* glassy Te-Ge-Sb (29 at.% Ge and 19 at.% Sb, balance Te): r2SCAN with HSE06's shift (remark: a learned potential made the glass) index of refraction at 1550 nm 4.883
* glassy Te-S-As (38 at.% S and 17 at.% As, balance Te): r2SCAN with HSE06's shift (remark: a learned potential made the glass) index of refraction at 1550 nm 3.856